We ran HSE12s+SOC on Al3LaSc2(110) (P4/mmm, no. 123) (d_slab = 9.8 Å) and found that its density of states within about 0.2 eV of the Fermi level is 0.359 states/eV per atom.